[DFT-LDA] SrCaCu2Al6 (space group Amm2, #38): calculated band gap = 0.00 eV
[PET-OMat-S (machine-learned potential)] Y2MnZrS6 (space group R3, #146), -1.6% equibiaxial strain in (10-10): volume = 22.6 Å³ per atom
[PET-OMat-S (machine-learned potential)] Y2FeC2 (space group C2/m, #12), +1.5% equibiaxial strain in (001): energy relative to the unstrained cell = 5.176 meV/atom, mean in-plane stress, positive in tension = 3.387 GPa
[hybrid DFT (HSE06)] La3YSc2O9 (space group P3m1, #156), lattice parameters set to La3YLu2O9 values: mean distance to the nearest neighbour = 2.264 Å, mean distance from the Sc site to its 4 nearest neighbours = 2.154 Å